An O atom (bonded to 2 Ga and 1 Zn; 3.07 Å from the defect) at an O vacancy holding two H (charge +2; as one H on metal and a hydroxyl; the missing O was bonded to 1 Ga and 3 Zn; nearest metals Zn at 1.8 Å, Zn at 1.9 Å, Zn at 2.7 Å, Ga at 3.1 Å and In at 3.4 Å) in amorphous InGaZnO4 was studied in r2SCAN (remark: not checked against measurements; a learned potential made the glass; without the cell's charged background, about 0.2 eV higher per unit of positive charge; with the core hole its sign may differ), where its initial-state O 1s binding-energy shift (relative to its element's mean in the defect-free film) equals -0.44 eV and its initial-state O 1s binding-energy shift (relative to the same atom without the defect) equals 0.10 eV.